Calculated properties

## Li3TcO5 (Cc)
DFT (r2SCAN) results
V/N: 11.2 Å³/atom

## Y4MgO4S3 (R-3m)
hybrid DFT (HSE06) results
theoretical E_gap: 4.17 eV